## Ta2O5 (space group Cmmm), Nb substituting for Ta, 1 in 8
GGA-PBE results
remark: doubtful: it includes the strain energy of another functional's geometry
substitution energy: 0.73 eV

## CdCaF4 (space group R-3m, No. 166), Au_Ca, site fraction 1/4
MACE-MPA-0 (machine-learned potential) results
substitution energy: 10.01 eV